Calculated properties

| formula | symmetry | system | theory | remark | result |
|---|---|---|---|---|---|
| platinum nickel silicide (PtNi3Si4) | Pmc21, no. 26 | neutral Pt_i defect, 32-atom supercell | AM05 | - | N(E) within ~0.4 eV of EF 0.292 states/eV per atom |
| hexagonal TiB2 | - | Sc_Ti defect, 1/8 substitution | DFT (PBEsol) | - | N(E) within ~0.4 eV of EF 0.127 states/eV per atom |
| Hf3CN2 | P2/m | - | DFT (PBEsol) | - | N(E) within ~0.4 eV of EF 0.253 states/eV per atom |
| tantalum tungsten sulfide (TaWS4) | P-6m2, no. 187 | biaxially strained by +1% in the (0001) plane | AM05 | doubtful: the average over energy may be far from the value at the Fermi level itself, and can even change the other way | N(E) within ~0.4 eV of EF 0.330 states/eV per atom |
| Ti2NbCN2 | P3m1 | - | DFT (PBE) | - | N(E) within ~0.4 eV of EF 0.403 states/eV per atom |
| Nb3AlCN3 | Pmm2, no. 25 | P_C defect, 1/4 substitution | optB88-vdW | - | N(E) within ~0.4 eV of EF 0.347 states/eV per atom |
| cobalt copper germanide (CoCuGe2) | Pmn21, no. 31 | - | DFT (PBE) | - | N(E) within ~0.4 eV of EF 0.474 states/eV per atom |
| platinum tin phosphide (PtSn3P2) | P1, no. 1 | Ge_P defect (site 1 of 4), 25% Ge-doped | r2SCAN meta-GGA | - | N(E) within ~0.4 eV of EF 0.270 states/eV per atom |
| Hf3S2Se3Te | P3m1, no. 156 | neutral Li_i defect, 36-atom supercell | LAK | - | N(E) within ~0.4 eV of EF 0.193 states/eV per atom |
| hexagonal Pd2As | - | Ge_As defect (site 1 of 2), 16.7% Ge-doped | r2SCAN meta-GGA | - | N(E) within ~0.4 eV of EF 0.460 states/eV per atom |
| SnAu2Ag4In5 intermetallic | Cm, no. 8 | - | PW91 | - | N(E) within ~0.4 eV of EF 0.324 states/eV per atom |
| strontium titanium niobium oxide (Sr2TiNbO6) | I4/m, no. 87 | K_Sr defect, 1/6 substitution | SCAN | - | N(E) within ~0.4 eV of EF 0.188 states/eV per atom |
| Sn2Si2S2Te3Se3 | - | sheet | DFT (PBE) | - | N(E) within ~0.4 eV of EF 0.221 states/eV per atom |
| La2FeCoSi2 | P-4m2 | Au substituting for Co, 1 in 4 | r2SCAN meta-GGA | doubtful: the average over energy may be far from the value at the Fermi level itself, and can even change the other way | N(E) within ~0.4 eV of EF 0.458 states/eV per atom |
| hP12-WB2 | - | - | DFT (PBEsol) | doubtful: the average over energy may be far from the value at the Fermi level itself, and can even change the other way | N(E) within ~0.4 eV of EF 0.272 states/eV per atom |
| β-Sn-type InSb | - | biaxially strained by -0.8% in the (001) plane | DFT (PBEsol) | - | N(E) within ~0.4 eV of EF 0.405 states/eV per atom |
| A15 Mo3Si | Pm-3n | Al substituting for Si, 1 in 8 | DFT (PBE) | - | N(E) within ~0.4 eV of EF 0.500 states/eV per atom |
| Ag3Cd intermetallic | P63/mmc, no. 194 | neutral Ag_Cd defect, 24-atom supercell | DFT (PBEsol) | doubtful | N(E) within ~0.4 eV of EF 0.320 states/eV per atom |
| NbWMo2Ge4Si4 | P1 | - | DFT (PBE) | - | N(E) within ~0.4 eV of EF 0.276 states/eV per atom; energy of mixing ΔE_mix (reference states: WMoGe2Si2 and NbMoGe2Si2, both in space group Cm) -1.359 meV atom⁻¹ |
| ordered Ta0.5Nb0.5 | Pm-3m, no. 221 | - | r2SCAN+rVV10 | - | N(E) within ~0.4 eV of EF 1.315 states/eV per atom |
| PdAl2 | Fm-3m | - | r2SCAN meta-GGA | doubtful | N(E) within ~0.4 eV of EF 0.331 states/eV per atom |
| Fe5Ni3 intermetallic | C222, no. 21 | Zn_Fe defect (site 3 of 4), biaxial ε∥ = +2% in (001) ({110} in cubic indices), 20% Zn | LAK | - | N(E) within ~0.4 eV of EF 0.620 states/eV per atom; spin polarization ratio near the Fermi energy -57.95 %; M_tot per cell 13.22 μB; maximum local spin moment 2.995 μB |
| RuPd2NiGe2 | P-4m2 | Fe substituting for Pd, 1 in 8 | DFT (PBEsol) | - | N(E) within ~0.4 eV of EF 0.669 states/eV per atom; spin polarization ratio near the Fermi energy -15.18 %; M_tot per cell 4.069 μB; maximum local spin moment 2.785 μB |
| GeSi6C | Pm, no. 6 | - | GFN1-xTB (tight binding) | - | N(E) within ~0.4 eV of EF 0.127 states/eV per atom |